Computed values

When ordered Sn₀.₅Ge₀.₅Sb₂Se₄ (space group P1) is calculated with DFT-PBE, the V/N is 30.1 Å³ per atom.
We ran SevenNet-l3i5 (machine-learned potential) on CaSnHf₂O₆ (space group P4/mmm) and found that its V/N is 14.0 Å³ per atom.
We ran PBE+D3(BJ) on V2WMoS8 (space group Pmm2) (-0.8% biaxial strain in the (010) plane) and found that its V/N is 16.6 Å³ per atom.
We ran PET-OMAD-S (machine-learned potential) on ordered Ge₀.₆₂₅Si₀.₃₇₅ (space group Cm) (ε_biax = -3% in the (001) plane) and found that its V/N is 20.7 Å³ per atom.
When CsCl-type BeNi is calculated with DFT-PBE, the V/N is 8.9 Å³ per atom.
We ran DFT-PBE on ZrTi₂ (space group P6/mmm) (ε_biax = +1.5% in the (0001) plane) and found that its V/N is 19.8 Å³ per atom.
When ordered Ba₀.₅Sr₀.₅ZrO₃ (space group P4/mmm) is calculated with DFT (LDA), the V/N is 14.1 Å³ per atom.
We ran DFT-PBE on W₅Mo (space group Cmmm) and found that its V/N is 16.1 Å³ per atom.